r²SCAN+rVV10 run on monoclinic Ge1 Se3 [C2/m] finished: average volume per atom = 29.3 A^3/atom
r²SCAN+U run on orthorhombic Fe6 Ga1 In3 Mn1 O18 Ti1 [Pnn2] finished: average volume per atom = 11.3 A^3/atom
r²SCAN+U run on monoclinic Mn1 Nd2 Ni1 O6 [C2/m] (remark: 4f moments left out) finished: net magnetic moment μ = 0.50 Bohr magnetons per atom
r²SCAN+U+rVV10 run on triclinic Ni1 O5 P1 Sb1 [P-1] finished: formation energy = -1.85 eV atom⁻¹
r2SCAN run on orthorhombic Ga2 Mg3 O6 [Pmma] finished: net magnetic moment μ = 0.00 Bohr magnetons per atom
r²SCAN+rVV10 run on tetragonal As8 Cs9 I6 Ta1 [P4] finished: net magnetic moment μ = 0.00 Bohr magnetons per atom
r²SCAN+U+rVV10 run on monoclinic Mn1 O5 Pb1 Zr1 [C2/m] (remark: the magnetic order is undecided) finished: maximum local magnetic moment = 2.66 μ_B, saturation magnetic polarisation J_s = 0.33 T, ferromagnetic stabilization energy relative to the lowest competing magnetic order = 0.0 meV per magnetic atom
r2SCAN run on monoclinic Co1 In1 Pd14 Th4 [C2/m] finished: maximum local magnetic moment = 1.88 μ_B, saturation magnetic polarisation J_s = 0.00 T, Fermi-level spin polarization magnitude = 0.00 %, ferromagnetic stabilization energy relative to the lowest competing magnetic order = -15 meV per magnetic atom
r2SCAN run on cubic Ir7 Ni1 [Fm-3m] finished: bulk modulus K = 351 GPa
r²SCANh run on tetragonal Ga1 Na1 S2 [I-42d] finished: net magnetic moment μ = 0.00 Bohr magnetons per atom
r2SCAN run on triclinic In2 O5 Ru1 [P-1] finished: maximum local magnetic moment = 1.10 μ_B, saturation magnetic polarisation J_s = 0.00 T, ferromagnetic stabilization energy relative to the lowest competing magnetic order = -7 meV per magnetic atom
r2SCAN run on PdSnGe [C2/m] finished: formation energy = -0.31 eV atom⁻¹